HISS predicts that N substituting for O, with H added, near the a-Al2O3/a-InGaZn4O7 interface (0.3 Å into the a-Al2O3 from interface 1) (remark: one site in one model; one charge is only metastable; the same calculation in HSE06 missed its lab check) has a (0/-1) charge transition level above the VBM of amorphous InGaZn4O7 of 6.35 eV and a (0/-2) charge transition level above the VBM of amorphous InGaZn4O7 of 4.51 eV.
HISS gives V_O defect in amorphous Sn-Zn oxide, Sn/Zn = 2/1 (remark: a learned potential made the glass; leaves out levels buried in the valence band; some of its traps are shallow in r2SCAN, and may ionise in a larger cell) an inter-site standard deviation of the occupied defect-state Kohn-Sham eigenvalue, charge 0 of 0.56 eV.